Formula, Symmetry, System, Functional, Remark, Result
diamond cubic Si, Fd-3m, "Pt on Si's site next to interstitial C, net spin 0 μB at charge 0 and 1 μB at charge -1, in a metastable form at charge -1", DD-r2SCAN, "the same atoms are lower as another defect; the spin is unsure; such barriers missed their lab check, and real ones can be far lower", "Marcus-theory energy barrier to electron capture, initial charge 0 0.68 eV; hole capture barrier from Marcus theory (initial charge state -1) 1.80 eV"
4H-SiC, P63mc, "As on Si's site next to Cl on C's site, on the hexagonal site of C and the hexagonal site of Si, net spin 0 μB at charge 0 and 1 μB at charge -1", DD-r2SCAN, "a lower electronic state was found; depends on the cell's size; the carrier changes its orbital on the way; such barriers missed their lab check, and real ones can be far lower", "Marcus-theory energy barrier to electron capture, initial charge 0 0.04 eV"